First-principles data

r2SCAN run on Zr3C2N (space group P-3m1, #164) finished: lowest optical phonon at the zone centre (negative if imaginary) = 136.3 cm⁻¹
rVV10 run on LaSc2F3At6 (space group Cm), on the lattice of LaY2F3At6 finished: lowest optical phonon at the zone centre (negative if imaginary) = -87.10 cm⁻¹